Calculated properties

monoclinic zirconium oxide, N_O-Al_Zr pair, charge +3, spin 1/2, on the O site with 3 Zr at a mean 2.09 Å, about C1 symmetry, nucleus: O with 1 Al at 1.84 Å and 3 Zr at 2.21 to 2.28 Å, 2.63 Å from the atom with the most spin
functional: r²SCAN on HSE06 geometries
remark: in a test radical the isotropic part was over 25% off the all-electron value
¹⁷O Fermi contact term: -3.31 MHz
¹⁷O dipolar hyperfine coupling T (A∥ = a_iso + 2T): -2.45 MHz

monoclinic hafnium dioxide, S_O-Lu_Hf pair, charge 0, spin 1/2, on the O site with 3 Hf at a mean 2.08 Å, about C1 symmetry, nucleus: O with 3 Hf at 2.06 to 2.23 Å and 1 S at 2.35 Å, 2.35 Å from the atom with the most spin
functional: PBEsol on HSE06 geometries
remark: this charge is never the stable one
¹⁷O Fermi contact term: -36.5 MHz
¹⁷O dipolar hyperfine coupling T (A∥ = a_iso + 2T): -41.0 MHz
¹⁷O quadrupole coupling constant: -2.79 MHz
integrated spin magnetization in the atom's Voronoi volume: 0.258 electrons

α-aluminium oxide (space group R-3c, #167), N_O-Ca_Al pair, charge -1, spin 1/2, about C1 symmetry, nucleus: O with 4 Al at 1.85 to 1.97 Å, 2.63 Å from the atom with the most spin
functional: HSE06
¹⁷O Fermi contact term: -11.2 MHz
¹⁷O dipolar hyperfine coupling T (A∥ = a_iso + 2T): -4.19 MHz
¹⁷O quadrupole coupling constant: 2.23 MHz
quadrupolar asymmetry parameter η_Q: 0.40
integrated spin magnetization in the atom's Voronoi volume: 0.023 electrons
spin-up minus spin-down s occupation in the atom's PAW sphere: 0.001 electrons